{"compound": "triclinic C20H15OPS2", "space_group": "P-1", "method": "HSE06", "computed lowest direct bandgap [eV]": 2.93, "computed band-gap energy (incl. SOC) [eV]": 2.93}
{"compound": "Cs2PuS3", "space_group": "P21/m", "method": "HSE06", "computed lowest direct bandgap [eV]": 1.62}
{"compound": "trigonal BiPdSbO6", "space_group": "P-31c", "method": "HSE06", "computed lowest direct bandgap [eV]": 2.44, "computed band-gap energy (incl. SOC) [eV]": 2.10, "computed smallest direct gap including spin–orbit coupling (SOC) [eV]": 2.29}
{"compound": "Cs3TmY2S6", "space_group": "C2/m", "method": "HSE06", "remark": "4f levels left out", "computed lowest direct bandgap [eV]": 3.39}
{"compound": "monoclinic C21H14N2O", "space_group": "P21", "method": "HSE06", "computed lowest direct bandgap [eV]": 3.23, "computed band-gap energy (incl. SOC) [eV]": 3.21}
{"compound": "cubic Sr2PdHfO6", "space_group": "Fm-3m", "method": "HSE06", "computed lowest direct bandgap [eV]": 3.23, "computed band-gap energy (incl. SOC) [eV]": 3.19, "computed smallest direct gap including spin–orbit coupling (SOC) [eV]": 3.19}
{"compound": "Zn2MnF6", "space_group": "R3", "method": "HSE06", "computed lowest direct bandgap [eV]": 4.08}
{"compound": "orthorhombic Ba2YGaS5", "space_group": "Cmc21", "method": "HSE06", "computed lowest direct bandgap [eV]": 2.66, "computed band-gap energy (incl. SOC) [eV]": 2.63}
{"compound": "monoclinic Li3Ni(CO3)(PO4)", "space_group": "P21/m", "method": "r2SCAN+U", "computed lowest direct bandgap [eV]": 4.34}
{"compound": "monoclinic Na3Ba2NpS6", "space_group": "C2/m", "method": "HSE06", "computed lowest direct bandgap [eV]": 1.90}
{"compound": "SnGe6Te8", "space_group": "R-3", "method": "HSE06", "computed lowest direct bandgap [eV]": 0.50, "computed band-gap energy (incl. SOC) [eV]": 0.23, "computed smallest direct gap including spin–orbit coupling (SOC) [eV]": 0.46}
{"compound": "monoclinic KPrPdO3", "space_group": "C2/m", "method": "HSE06", "remark": "4f levels left out", "computed lowest direct bandgap [eV]": 2.56}
{"compound": "tetragonal CuMg2AlSe4", "space_group": "I-42m", "method": "HSE06", "computed lowest direct bandgap [eV]": 2.72, "computed band-gap energy (incl. SOC) [eV]": 2.70}
{"compound": "monoclinic Mg3FeCl8", "space_group": "C2/m", "method": "HSE06", "computed lowest direct bandgap [eV]": 3.90}
{"compound": "orthorhombic K3GaBi2", "space_group": "Ibam", "method": "HSE06", "computed lowest direct bandgap [eV]": 0.60, "computed band-gap energy (incl. SOC) [eV]": 0.08, "computed smallest direct gap including spin–orbit coupling (SOC) [eV]": 0.08}
{"compound": "monoclinic In2SBr", "space_group": "C2/m", "method": "HSE06", "computed lowest direct bandgap [eV]": 1.93, "computed band-gap energy (incl. SOC) [eV]": 1.77}